{"formula": "amorphous InGaO_x (In/Ga = 1/2)", "case": "In atom (bonded to 5 O at 2.02 to 2.28 Å), defect-free, quenched sample 6", "xc": "DFT (r2SCAN)", "remark": "such values missed their lab check, which had only other elements; a learned potential made the glass", "indium-115 quadrupolar coupling C_Q [MHz]": 344, "ηQ": 0.55}
{"formula": "amorphous 10:1:1 indium-gallium-zinc oxide", "case": "In atom (bonded to 6 O; 2.63 Å from the defect) at interstitial H (charge -1; as a hydroxyl; nearest metals Zn at 2.5 Å, In at 2.6 Å, In at 2.8 Å, In at 2.9 Å and In at 3.3 Å)", "xc": "LAK on r2SCAN geometries", "remark": "such values missed their lab check, which had only other elements; a learned potential made the glass; it may ionize in a larger cell; metals trap two of the electrons, and in HSE06 such forms are almost never as stable as charge +1; the sign means little, as η is near 1", "indium-115 quadrupolar coupling C_Q [MHz]": -325}
{"formula": "underdense amorphous InGaZnO4 of density 5.53 g/cm³", "case": "In atom (with a share of the trapped electrons; neighbours O at 2.14, 2.21, 2.22 and 2.36 Å; H at 1.96 Å; nearest metal Zn at 2.80 Å; 1.93 Å from the defect) at an O vacancy with one H 2.2 Å away (charge -1; as H on metal; the missing O was bonded to 2 In and 1 Ga; the metals nearest to the vacant site are In at 1.4 Å, In at 1.9 Å, Ga at 2.9 Å, Zn at 3.0 Å and Ga at 3.1 Å)", "xc": "DFT (r2SCAN)", "remark": "such values missed their lab check, which had only other elements; a learned potential made the glass; it may ionize in a larger cell; metals trap two of the electrons, and in HSE06 such forms are almost never as stable as charge +1", "indium-115 quadrupolar coupling C_Q [MHz]": 141, "ηQ": 0.52}
{"formula": "amorphous InGaO_x (In/Ga = 2/1)", "case": "In atom (bonded to 5 O at 2.07 to 2.25 Å), defect-free, quenched sample 6", "xc": "HSE06 on r2SCAN geometries", "remark": "such values missed their lab check, which had only other elements; a learned potential made the glass; the sign means little, as η is near 1", "indium-115 quadrupolar coupling C_Q [MHz]": -184}
{"formula": "amorphous InZnO_x (In/Zn = 2/1)", "case": "In atom (bonded to 5 O; 3.49 Å from the defect) at an O vacancy (charge +2; the missing O was bonded to 3 In; nearest metals In at 2.0 Å, In at 2.5 Å, In at 3.4 Å, In at 3.5 Å and In at 3.7 Å)", "xc": "HSE06 on r2SCAN geometries", "remark": "such values missed their lab check, which had only other elements; a learned potential made the glass", "indium-115 quadrupolar coupling C_Q [MHz]": -129}
{"formula": "amorphous In-Ga-Zn oxide (In:Ga:Zn = 3:2:1)", "case": "In atom (bonded to 6 O at 2.11 to 2.59 Å), defect-free, quenched sample 6", "xc": "HSE06 on r2SCAN geometries", "remark": "such values missed their lab check, which had only other elements; a learned potential made the glass", "indium-115 quadrupolar coupling C_Q [MHz]": 188}
{"formula": "amorphous InGaO_x (In/Ga = 3/1)", "case": "In atom (neighbours O at 2.07, 2.11, 2.14 and 2.34 Å; H at 1.73 Å; nearest metal In at 3.45 Å; 1.73 Å from the defect) at interstitial H (charge -1; as H on metal; nearest metals In at 1.7 Å, In at 2.0 Å, In at 3.0 Å, In at 3.3 Å and In at 3.4 Å)", "xc": "LAK on r2SCAN geometries", "remark": "such values missed their lab check, which had only other elements; a learned potential made the glass; usually not the lowest form at this charge", "indium-115 quadrupolar coupling C_Q [MHz]": -243, "ηQ": 0.34}
{"formula": "amorphous 4:1:1 indium-gallium-zinc oxide", "case": "In atom (bonded to 6 O; 3.22 Å from the defect) at an O vacancy holding two H (charge +2; as one H on metal and a hydroxyl; the missing O was bonded to 3 In and 1 Zn; nearest metals In at 2.1 Å, In at 2.3 Å, Zn at 2.3 Å, In at 2.6 Å and Ga at 3.3 Å)", "xc": "HSE06 on r2SCAN geometries", "remark": "such values missed their lab check, which had only other elements; a learned potential made the glass; the sign means little, as η is near 1", "indium-115 quadrupolar coupling C_Q [MHz]": -253}
{"formula": "amorphous InZnO_x (In/Zn = 1/3)", "case": "In atom (bonded to 5 O; 3.81 Å from the defect) at interstitial H (charge -1; as a hydroxyl; nearest metals Zn at 2.3 Å, Zn at 2.4 Å, Zn at 2.5 Å, Zn at 2.5 Å and Zn at 2.5 Å)", "xc": "LAK on r2SCAN geometries", "remark": "such values missed their lab check, which had only other elements; a learned potential made the glass; it may ionize in a larger cell; metals trap two of the electrons, and in HSE06 such forms are almost never as stable as charge +1", "indium-115 quadrupolar coupling C_Q [MHz]": 173}
{"formula": "amorphous 5:1:6 indium-gallium-zinc oxide", "case": "In atom (bonded to 5 O at 2.08 to 2.38 Å), defect-free, quenched sample 6", "xc": "DFT (r2SCAN)", "remark": "such values missed their lab check, which had only other elements; a learned potential made the glass", "indium-115 quadrupolar coupling C_Q [MHz]": 296, "ηQ": 0.33}
{"formula": "amorphous In2O3", "case": "In atom (bonded to 6 O at 2.05 to 2.32 Å), defect-free, quenched sample 5", "xc": "HSE06 on r2SCAN geometries", "remark": "such values missed their lab check, which had only other elements; a learned potential made the glass", "indium-115 quadrupolar coupling C_Q [MHz]": -157}
{"formula": "amorphous In-Ga-Zn oxide (In:Ga:Zn = 1:4:1)", "case": "In atom (bonded to 5 O; 3.36 Å from the defect) at interstitial H (charge -1; as a hydroxyl; nearest metals Zn at 2.4 Å, Ga at 2.5 Å, Zn at 2.6 Å, Ga at 2.6 Å and In at 3.1 Å)", "xc": "DFT (r2SCAN)", "remark": "such values missed their lab check, which had only other elements; a learned potential made the glass; metals trap two of the electrons, and in HSE06 such forms are almost never as stable as charge +1; includes a lasting rearrangement of the glass", "indium-115 quadrupolar coupling C_Q [MHz]": -183, "ηQ": 0.64}
{"formula": "amorphous InZnO_x (In/Zn = 1/1)", "case": "In atom (bonded to 5 O at 2.05 to 2.58 Å), defect-free, quenched sample 7", "xc": "HSE06 on r2SCAN geometries", "remark": "such values missed their lab check, which had only other elements; a learned potential made the glass", "indium-115 quadrupolar coupling C_Q [MHz]": -168}
{"formula": "amorphous InZnO_x (In/Zn = 5/1)", "case": "In atom (bonded to 4 O; to 5 O without the defect; 1.88 Å from the defect) at an O vacancy (charge 0; the missing O was bonded to 3 In; nearest metals In at 1.6 Å, In at 1.9 Å, In at 2.1 Å, In at 3.6 Å and In at 3.6 Å)", "xc": "DFT (r2SCAN)", "remark": "such values missed their lab check, which had only other elements; a learned potential made the glass", "indium-115 quadrupolar coupling C_Q [MHz]": 278, "ηQ": 0.43}
{"formula": "amorphous In-Ga-Zn oxide (In:Ga:Zn = 3:1:1)", "case": "In atom (bonded to 6 O; 3.77 Å from the defect) at interstitial H (charge -1; as H on metal; nearest metals Zn at 1.7 Å, In at 1.8 Å, Zn at 2.8 Å, Ga at 3.1 Å and In at 3.2 Å)", "xc": "LAK on r2SCAN geometries", "remark": "such values missed their lab check, which had only other elements; a learned potential made the glass; usually not the lowest form at this charge", "indium-115 quadrupolar coupling C_Q [MHz]": -123}
{"formula": "amorphous In-Ga-Zn oxide (In:Ga:Zn = 2:3:1)", "case": "In atom (bonded to 5 O; to 6 O without the defect; 2.25 Å from the defect) at an O vacancy with one H 2.9 Å away (charge -1; as H on metal; the missing O was bonded to 1 In and 2 Ga; the metals nearest to the vacant site are Ga at 1.4 Å, Ga at 1.6 Å, In at 2.2 Å, Ga at 2.8 Å and Ga at 3.5 Å)", "xc": "DFT (r2SCAN)", "remark": "such values missed their lab check, which had only other elements; a learned potential made the glass; metals trap two of the electrons, and in HSE06 such forms are almost never as stable as charge +1", "indium-115 quadrupolar coupling C_Q [MHz]": 309, "ηQ": 0.68}
{"formula": "amorphous InZnO_x (In/Zn = 1/2)", "case": "In atom (with a share of the trapped electrons; neighbours O at 2.11, 2.17, 2.20 and 2.20 Å; nearest metal Zn at 3.02 Å; 2.08 Å from the defect) at an O vacancy (charge 0; the missing O was bonded to 2 In and 2 Zn; nearest metals Zn at 1.7 Å, In at 2.1 Å, In at 2.1 Å, Zn at 2.7 Å and Zn at 3.3 Å)", "xc": "HSE06 on r2SCAN geometries", "remark": "such values missed their lab check, which had only other elements; a learned potential made the glass; it may ionize in a larger cell", "indium-115 quadrupolar coupling C_Q [MHz]": 239, "ηQ": 0.73}
{"formula": "amorphous 2:1:1 indium-gallium-zinc oxide", "case": "In atom (bonded to 5 O; 3.14 Å from the defect) at an O vacancy with one H 3.7 Å away (charge -1; as H on metal; the missing O was bonded to 1 In, 1 Ga and 1 Zn; the metals nearest to the vacant site are In at 2.2 Å, In at 2.6 Å, Ga at 3.3 Å, Zn at 3.6 Å and Ga at 3.8 Å)", "xc": "LAK on r2SCAN geometries", "remark": "such values missed their lab check, which had only other elements; a learned potential made the glass; it may ionize in a larger cell; metals trap two of the electrons, and in HSE06 such forms are almost never as stable as charge +1; includes a lasting rearrangement of the glass", "indium-115 quadrupolar coupling C_Q [MHz]": 302}
{"formula": "amorphous 2:1:2 indium-gallium-zinc oxide", "case": "In atom (bonded to 5 O at 2.04 to 2.20 Å), defect-free, quenched sample 6", "xc": "HSE06 on r2SCAN geometries", "remark": "such values missed their lab check, which had only other elements; a learned potential made the glass", "indium-115 quadrupolar coupling C_Q [MHz]": 264}